When a complex of nitrogen at the oxygen position and nitrogen at the oxygen position in bixbyite Y<sub>2</sub>O<sub>3</sub> (defect charge +4, C1 point symmetry) is calculated with RPBE at r2SCAN's lattice, the N–N bond length at the defect is 1.139 Å.